Simulation summary

hybrid DFT (HSE06) run on 2H-aluminium nitride, Mn_{Al}, charge +2, spin 1, about C3v symmetry, nucleus: Al with 4 N at 1.87 to 1.97 Å, 3.12 Å from the atom with the most spin, mean of 3 alike (remark: the isotropic part lacks core polarization) finished: isotropic ²⁷Al HFCC = 5.60 MHz, ²⁷Al anisotropic hyperfine constant b (A∥ = a + 2b) = 1.05 MHz
r2SCAN+rVV10 run on bare Au(111), band of the rock of CH3 bonded to Si (mixed with the antisymmetric Si-C stretch of CH3 bonded to Si; the 3rd highest in wavenumber of 3 such; 2 modes per cell) at the reacting site after the step SiMe3(NMe2) → SiMe3* + NMe2*, 1.2 nm² cell (remark: such values missed their lab check in r2SCAN+rVV10; the real surface's full reconstruction is left out; the product may have lower forms) finished: harmonic wavenumber of the lowest mode in the band = 666 cm⁻¹, max. harmonic freq. in the band = 681 cm⁻¹